Calculated properties

| Crystal | Space group | Functional | Remark | Energy of formation [eV/atom] |
|---|---|---|---|---|
| LaHfSbO₆ | #149 | r2SCAN | - | -3.05 |
| Y₂NiAl₄Si₂ | #139 | PBEsol | - | -0.65 |
| ZnSnBi2 | P4/mmm | PET-OMat-S (machine-learned potential) | - | 0.16 |
| La₂CuO₄ | #64 | LDA | doubtful: it includes the strain energy of another functional's geometry | -2.83 |
| Li₂SnO₃ | #36 | LDA | doubtful: it includes the strain energy of another functional's geometry | -2.02 |
| Pb3SnHgSe5 | R3m | r2SCAN | - | -0.50 |
| Sr2AlBiO6 | I4/m | WC | doubtful: it includes the strain energy of another functional's geometry | -2.36 |
| ScSnH₅ | #71 | PBEsol | - | 0.10 |